Calculated properties

BaCu2SnSe4 [Ama2] | r²SCAN+rVV10 | single-crystal elastic constant C44 19.3 GPa | single-crystal elastic constant C55 23.4 GPa | single-crystal elastic constant C66 21.9 GPa
C4H6Cl2N2OV [P-1] | r²SCAN+rVV10 | single-crystal elastic constant C24 0.0 GPa | single-crystal elastic constant C25 -5.0 GPa | single-crystal elastic constant C26 -3.0 GPa | single-crystal elastic constant C34 -2.4 GPa | single-crystal elastic constant C35 -3.2 GPa | single-crystal elastic constant C36 4.4 GPa